Simulation summary

1. 4H-SiC in P6_3mc, No. 186, sulfur atom occupying a carbon lattice site neighboring a vanadium atom occupying a silicon lattice site, 4H, q = +2, Cs (nearly C_3v): PBEsol at r2SCAN's lattice average distance between the defect S atom and 3 neighboring Si atoms 2.199 Å